Simulation summary

When 3C-SiC is calculated with r2SCAN, the density is 3.22 g/cm³, the energy above competing phases is -294 meV/atom and the cohesive energy is 6.44 eV/atom. Experiment gives SiC (F-43m) a density of 3.2 g/cm³ (β, powder) and a cohesive energy of 6.34 eV per atom (β (cubic)).